1. tetragonal VMo5Ni2 [#115]: GGA-PBEsol K0 260 GPa
2. tetragonal ScGa4N5 [#87]: GFN1-xTB (tight binding) K0 105 GPa
3. B1 ZrC: GGA-PBEsol K0 237 GPa [observed: bulk modulus = 223 GPa (rock salt, single crystal, from measured single-crystal elastic constants)]
4. tetragonal MgLaGe2 [#123]: optPBE-vdW K0 57 GPa
5. tetragonal La2CdAl7 [#99]: HISS K0 73 GPa
6. tetragonal Ta2WC2Si [#107]: GGA-PBEsol K0 237 GPa
7. trigonal Pt3Zn2Sb [#164]: HSE (remark: doubtful: it relaxed to a cell whose proportions differ from the given one's by over 8%) K0 122 GPa
8. orthorhombic Ca2Al2In [#71]: GGA-PBEsol K0 45 GPa
9. trigonal RbNaZn2P2 [#164]: GGA-PBEsol K0 42 GPa
10. monoclinic Ti5Al2 [#12]: PET-OMAD-S (machine-learned potential) K0 106 GPa
11. orthorhombic CdZn3STe3 [#38]: PET-OMat-S (machine-learned potential) K0 45 GPa
12. orthorhombic Zr2NbMoN4 [#25]: PET-OMat-S (machine-learned potential) K0 267 GPa